DFT results

NiWO4 [P2/c]
functional: HSEsol
remark: the highest polar mode's
zone-center transverse-optic mode frequency ω_TO: 893 cm⁻¹